r2SCAN run on GaZrSe in I4/mmm, #139 finished: DOS at E_F = 0.40 per eV per atom